{"compound": "Cu", "space_group": "Fm-3m, cubic", "system": "Pb impurity on the (100) surface, unreconstructed, with the step along [011], on the vicinal (9 -1 1) surface with terraces 11.4 Å wide, one Pb per 7.6 Å of step", "method": "r²SCAN+rVV10 on rescaled PBEsol geometries", "remark": "not checked against measurements", "binding energy to the step (from its best terrace site to its best step site, positive if it gathers at steps) [eV]": 0.10, "change in the step energy per length (on moving the Pb from the terrace to the step) [meV/Å]": -13, "log10 of the ratio of its best step site's occupancy to its best terrace site's (dilute Boltzmann estimate at 25 °C)": 1.6, "log10 of the ratio of its best step site's occupancy to its best terrace site's (dilute Boltzmann estimate at 200 °C)": 1.0, "log10 of the ratio of its best step site's occupancy to its best terrace site's (dilute Boltzmann estimate at 400 °C)": 0.7}